At the MACE-MPA-0 (machine-learned potential) level, carbon on the nitrogen site in CrN [#139] (substitution level 1/16) shows a substitutional energy of 0.47 eV.
According to SevenNet-0 (machine-learned potential), phosphorus on the oxygen site (site 2 of 7) in ScInSiGeO7 [#1] (substitution level 1/21) has a substitutional energy of 4.68 eV.
According to DFT (PBEsol), Co substituting for Cr in CrBO3 [R-3c] (1 in 8) has a substitutional energy of 2.64 eV.
At the DFT (r2SCAN) level, nitrogen on the oxygen site (next to 2 Ti) in BaPbTi2O6 [#107] (substitution level 1/24) (remark: doubtful: it includes the strain energy of another functional's geometry) shows a substitutional energy of 5.09 eV.
At the PW91 level, phosphorus on the carbon site in 3C-SiC (substitution level 1/16) (remark: doubtful: it includes the strain energy of another functional's geometry) shows a substitutional energy of 2.06 eV.
According to PBE+D3(BJ), cadmium on the indium site (site 1 of 3) in ordered In0.75Ga0.25Se0.75S0.25 [#156] ((0001) biaxial strain ε_∥ = +3% (ordered-cell indexing), 1 of 12 sublattice sites) has a substitutional energy of 0.79 eV.
According to DFT (PBE), Ge substituting for P (site 3 of 3) in In3Al4P3As4 [R3m] (1 in 12) (remark: doubtful: it includes the strain energy of another functional's geometry) has a substitutional energy of 1.56 eV.
At the DFT (PBEsol) level, beryllium on the gallium site in GaAs (substitution level 1/27) (remark: doubtful: it includes the strain energy of another functional's geometry) shows a substitutional energy of 0.72 eV.
According to DFT (PBEsol), sulfur on the bismuth site in Ca3TiCBi2 [#187] (substitution level 1/8) (remark: doubtful: it includes the strain energy of another functional's geometry) has a substitutional energy of -1.47 eV.
According to PBE+D3(BJ), arsenic on the sulfur site (site 4 of 5) in ordered BaSe0.75S1.25 [#1] (substitution level 1/15) (remark: doubtful: it includes the strain energy of another functional's geometry) has a substitutional energy of 1.73 eV.
At the PET-MAD-S 1.6 (machine-learned potential) level, zirconium on the titanium site in TiTa2NbC4 [#160] (substitution level 1/4) shows a substitutional energy of 0.22 eV.
According to PBE+D3, Mg substituting for Ga in In3GaN4 [Pm] (1 in 4) (remark: doubtful: it includes the strain energy of another functional's geometry) has a substitutional energy of 0.53 eV.